| Formula | Symmetry | System | Method | Result |
|---|---|---|---|---|
| Ni7In4Sn3 | P6/m | - | r²SCAN | rigidity modulus 53 GPa; modulus of elasticity 138 GPa |
| Zr2O3Se | P21 | - | r²SCAN | enthalpy of formation -3.06 eV per atom |
| palladium gallium arsenide (Pd7GaAs2) | I4/mmm | (116) surface plane | r²SCAN | surface energy γ 1.09 J m-2 |
| Mg2ZnF6 | P42/mnm | - | r²SCAN | crystal density 3.80 g/cm³; E_compound − E_competing phases 1 meV/atom; E_coh 4.55 eV per atom |